Computed values

## amorphous HfO2 with 6.7 OH per nm², reaction C2H3O2* + H2O → AcOH + OH* at a full inhibitor layer of acetic acid (bound by AcOH + OH* → C2H3O2* + H2O; 6.7 per nm²), 1.19 nm² cell, gas at 10 Pa
transition-state theory on HSE06-D3(BJ)//r2SCAN+rVV10 results
remark: r2SCAN+rVV10 missed its lab check on layers' densities and losses; a lower path may exist; an unconfirmed saddle; one patch of a glass that a learned potential made; the loss may only thin the layer; the top comes before the co-reactant splits; with estimated vibrations
log10 of the net rate per site in s⁻¹, ignoring competing reactions (150 °C): -5.7
log10 of the net rate per site in s⁻¹, ignoring competing reactions (250 °C): -3.9
log10 of the net rate per site in s⁻¹, ignoring competing reactions (350 °C): -2.8
log10 of the net rate per site in s⁻¹, ignoring competing reactions (450 °C): -1.9